| Crystal | Space group | Theory | Cell parameter a [Å] | c lattice constant [Å] | Calculated density [g/cm3] | Average distance from each atom to its closest neighbor [Å] | Shortest W–X distance (X in the first shell) [Å] | Maximum distance from W to its first-shell neighbors [Å] |
|---|---|---|---|---|---|---|---|---|
| InGaWO6 | P-31c | HSE06 hybrid DFT | 5.064 | 9.246 | 7.511 | 1.953 | 1.915 | 1.915 |